Formula & Space group & Functional & K$_{0}$ [GPa] \\
\hline
V$_{3}$CB$_{2}$ & Amm2 & PET-OMAD-S (machine-learned potential) & 245 \\